## single O2 molecule in an interstitial position in amorphous InGaZnO4 cooled from the melt at 3 K/ps, charge -2, as a peroxide ion, with O bonded to Zn at 2.19 Å, Zn at 2.22 Å, and O bonded to Ga at 2.03 Å, Ga at 2.04 Å, Zn at 2.32 Å
r²SCAN results
remark: a learned potential made the glass
O-O bond length: 1.491 Å
highest harmonic wavenumber of the defect's atoms, with the host held: 839 cm-1
mean Bader charge of that O: -0.71 e